First-principles data

crystal, system, functional, remark, occupied Kohn–Sham level of H with respect to the conduction-band bottom at charge -1 [eV]
interstitial H in amorphous In2O3 (in cells of 150 atoms), mean over sites, HSE06 (relaxed in HSE06), "a learned potential made the glass; probably too shallow; leaves out levels buried in the valence band, so may be too shallow", -1.49
a-In-Mg-O (In:Mg = 5:1) containing an H_i defect, mean over sites, HSE06 (relaxed in HSE06), "a learned potential made the glass; probably too shallow; leaves out levels buried in the valence band, so may be too shallow", -1.67